Calculated properties

SrCuGa6 [P4/mmm] by r2SCAN (remark: metallic, and in good metals electrons carry most of the heat) => K/μ 1.98, longitudinal acoustic velocity 4.27 km/s, transverse speed of sound 2.35 km/s, mean sound velocity vm 2.62 km/s, Debye characteristic temperature 292 K, minimum lattice thermal conductivity 0.70 W/mK
Ba2CaOSb2Sr [Immm, #71] by r2SCAN+rVV10 => electron effective mass 0.22 m_0
KYbP2O7·2H2O [P21/c] by r2SCAN => magnetic moment at the Yb site 0.96 Bohr magnetons
AlIn3Sr2Zn4 [P-4m2, #115] by r2SCAN => Drude plasma energy ħΩ_p 5.55 eV, vF,rms 8.83 ×10⁵ m/s, λ × ρ0 14.6 ×10⁻¹⁶ Ω m², plasma frequency along the direction where it is lowest 5.04 eV, maximum plasma energy ħω_p 5.78 eV, ρ0λ along the best axis 13.2 ×10⁻¹⁶ Ω m²